PBE0-D3(BJ)/SMD//B3LYP-D4 gives the aqueous cleavage of the Si-O bond of SiF3-OSi(OH)2F (a cluster model of SiO2) by H3PO4 (3 further explicit waters, etchant at 1 mol/L, associative path) (remark: this method missed its lab check) a TS4 free energy referenced to the infinitely separated reactants (Si–O bond rupture and H transfer, 25 °C) of 38.7 kJ/mol and a Gibbs free energy of the product complex relative to the separated reactants at 25 °C of 21.6 kJ/mol.

r2SCAN+rVV10 gives the reaction NH2* + benzaldehyde → N=C7H6* + H2O on amorphous Si3N4 with 4.3 NH2 and 4.3 NH per nm² (1.16 nm² cell) (remark: its edge-sharing tetrahedra may be unusually reactive; one patch of a glass that a learned potential made; the slab has a lower form) a C–N bond length of the newly formed bond in the product of 1.27 angstrom.

CCSD(T)//ωB97X-D3(BJ) predicts that SiCl$_{3}$⁻ formation via the gas-phase ion-pair process Co(SiCl$_{3}$) + e → SiCl$_{3}$⁻ + Co⁺ + e (remark: not checked against measurements) has a thermochemical threshold at 0 K of 7.29 eV.

r2SCAN+rVV10 gives Pca2₁ ZrO$_{2}$ with 3.12% Al on cation sites and 1.56% F on anion sites (σ = 0, Zr$_{31}$AlO$_{63}$F SQS (one configuration), homogeneous P reversal through P4_2/nmc) a mean anion displacement between the two polarization states, relative to the cations of 0.538 angstrom and an average dynamical charge per anion along the switching path of -1.93 e.

r2SCAN + Landauer transport predicts that the fcc Cu Σ9 (221)[1$\bar{1}$0] symmetrical tilt grain boundary containing H (interstitial, 2.61 solute atoms/nm²) (remark: this method missed its lab check on pure metals' clean boundaries) has an excess specific resistance relative to the clean boundary of 0.038 fΩ m², an areal resistance of 0.286 fΩ m², a mean electron reflection probability of 24.6 % and an area-normalized Landauer conductance of 0.8595 ×10¹⁵ S/m².

rev-vdW-DF2 predicts that the reaction CHCHCHCHCHO* → CHCHCCHCHO* + H* on Ru(0001) (remark: not checked against measurements) has an energy change of the surface reaction, each species adsorbed on its own of -0.32 eV.

r2SCAN + SOC + Boltzmann transport with a constant relaxation time gives B20 AuBe (structure optimized with r2SCAN) (remark: the same calculation in r2SCAN missed its lab check on Hall coefficients for a constant mean free path; the mean Hall coefficient's sign depends on the scattering that is assumed) an ordinary low-field Hall coefficient R$_{H}$ at 295 K (negative for electrons) of -0.789 ×10⁻¹⁰ m³/C.

PBEsol ΔSCF on r2SCAN+rVV10 geometries predicts that a surface Co atom (bonded to 7 Si, and to N of the adsorbate; 0.2 Å below the adsorbate-free surface's top heavy atom) beside intact adsorbed N2 on clean CoSi$_{2}$(111) with the surface stacking sequence Si/Co/Si (adsorbed at an areal density of 0.91/nm²) (remark: its lab check passed, but had no case like this) has a Co 2p3/2 binding energy shift relative to the substrate peak of 0.13 eV.

r2SCAN predicts that an H that isn't a hydroxyl's at interstitial H (charge 0; with a neutral H atom or a hole on O) in a-InGaZnO (In:Ga:Zn = 1:2:1) (remark: a learned potential made the glass; such forms are almost never the stable ones; some sites aren't minima in HSE06; some sites ionize in HSE06) has a mean ¹H Fermi contact hyperfine coupling across 9 sites of 1025 MHz, a ¹H hyperfine Fermi contact term (minimum over 9 sites) of 770 MHz, a highest ¹H isotropic hyperfine coupling A$_{iso}$ among 9 sites of 1257 MHz and a 1σ scatter of the ¹H Fermi contact coupling over 9 sites of 142 MHz.

RPBE predicts that the Σ41 (540)[001] symmetric tilt grain boundary in rock-salt TiN (remark: not checked against measurements; a lower structure may exist) has a grain boundary formation energy of 1.540 J/m².

RPBE predicts that hcp Os (10$\bar{1}$4)[1$\bar{2}$10] symmetric tilt grain boundary (remark: the same calculation in r2SCAN missed its lab check) has a grain boundary formation energy of 2.050 J/m².

HSE06 gives a regular Si-Si bond near the interface of nitrided SiO2 on Si(001) (1.2 Å into the Si from interface 1, total charge 0, reaction: Si-Si + HCl → Si-Cl + H-Si) (remark: one path at one site in one model; a route with other bond changes is lower; more than one step, with one saddle converged; not checked against measurements) an E$_{TS}$ relative to neutral site + HCl(g) of 1.85 eV.

a collision-limit estimate on CCSD(T)//PBE0-D3(BJ) with Lindemann falloff predicts that the gas-phase reaction cyclo[CH(CH(CH3)2)CH2CH2CH(CH3)CH2CH2] → cyclo[CH(CH3)CH2CH2CHCH2CH2] + CH3CHCH3 (remark: not checked against measurements) has a log10 of the upper-bound rate coefficient in s⁻¹ (300 °C, 100 Pa N$_{2}$ buffer gas) of -10.5.

B2GP-PLYP-D3(BJ)//ωB97X-D3(BJ) predicts that the gas-phase dissociative ionization e⁻ + SnCl3(NEt2) → SnCl3⁺ + NEt2 + 2 e⁻ (remark: not checked against measurements) has a thermochemical threshold at 0 K of 11.28 eV.

RPBE-D3//r2SCAN+rVV10 gives SiH$_{4}$ on unpassivated amorphous Al$_{2}$O$_{3}$ (coverage 0.90 per nm², reacted: split into SiH3 (on O) and H (on Al), 1 Si-H bond opened) (remark: not checked against measurements; one small patch, and a learned potential made the glass; other products may be lower) a reactive chemisorption energy, gas-phase reference (negative = exothermic) of -1.22 eV.

r2SCAN gives V_O + 1H defect complex in a-InGaZnO$_{4}$ (270 K/ps quench) (charge 0, with H bonded to In at 1.88 Å, Ga at 2.08 Å, In at 2.32 Å, and 2.72 Å from the nearest O) (remark: a learned potential made the glass) a H Bader charge of -0.40 e.